DFT results

AlBiLu₂O₆ (#87)
functional: TPSS
CBM effective mass: 0.49 mₑ

KAlZr2O6 (P4/mmm)
functional: SCAN
CBM effective mass: 0.38 mₑ

SnMgO₂ (#99)
functional: revTPSS
CBM effective mass: 0.63 mₑ

thortveitite-type In₂Si₂O₇
functional: PBE
CBM effective mass: 0.35 mₑ

α-Si₃N₄ (#159)
functional: GFN1-xTB (tight binding)
CBM effective mass: 0.88 mₑ
observed: Si3N4 (amorphous): electron mass 0.5 m_e (film, approximate value)

GaAl2N3 (Immm), +1.6% uniaxial strain along [100], other dimensions held
functional: PBEsol+D3(BJ)
CBM effective mass: 0.37 mₑ

Li₂SiO₃ (#36), (001) biaxial strain, ε∥ = -3.6%, ε⊥ = 0
functional: PBEsol
CBM effective mass: 0.56 mₑ

CsKH₆SnO₆ (#146), (0001) biaxial strain, ε∥ = +3%, ε⊥ = 0
functional: PBE
CBM effective mass: 0.44 mₑ

RbLuPI (R3m), at 4 GPa
functional: PBE
CBM effective mass: 0.72 mₑ

ilmenite-type TiZnO₃
functional: PBEsol
remark: doubtful
CBM effective mass: 3.26 mₑ

GeSi7C8 (P3m1)
functional: PBE
CBM effective mass: 0.34 mₑ

SnTi₂Pb₃O₉ (#8), (001)-plane biaxial strain: +1.5%
functional: PBE
CBM effective mass: 0.97 mₑ

rutile TiO2 (P42/mnm), -1.5% biaxial strain in the (001) plane
functional: PBE
remark: doubtful
CBM effective mass: 0.88 mₑ
observed: unstrained TiO2 (anatase, I41/amd): electron mass 1 m_e (smallest effective mass, slightly oxygen-deficient)

SnHfO₄ (#115)
functional: PBE
CBM effective mass: 0.28 mₑ

AlYN₂ (#123)
functional: LDA
remark: doubtful
CBM effective mass: 0.10 mₑ

CdZn3Te4 (Amm2)
functional: PBE
CBM effective mass: 0.07 mₑ